Calculated properties

V_O + H near the interface of a-ZrO2 on a-SiO2, z = 0.3 Å into amorphous ZrO2, with z = 0 at interface 1 by hybrid DFT (HSE06) (remark: one site in one model; a metastable level; the glass itself may hold the carrier; the passivant doesn't stay bonded at the defect; includes a wider rearrangement of the stack; this method missed its lab check) => ε(+3/+2) − E_VBM, a-ZrO2 4.57 eV, ε(+2/+1) − E_VBM, a-ZrO2 0.86 eV
oxygen interstitial near the heterointerface of an amorphous ZrO2 film on amorphous Al2O3, distance to interface 2 = 2.6 Å, in a-Al2O3, local coordination 2 Al + 1 O at q = +2, 3 Al at q = -2 by hybrid DFT (HSE06) (remark: one site in one model; a metastable level; the defect moves or rebonds away from this site; its depth differs with its charge; this method missed its lab check) => ε(0/-1) − E_VBM, a-ZrO2 2.17 eV, E_CBM(a-ZrO2) − ε(0/-1) 2.90 eV, ε(0/-1) − E_VBM, a-Al2O3 1.86 eV, E_CBM(a-Al2O3) − ε(0/-1) 3.58 eV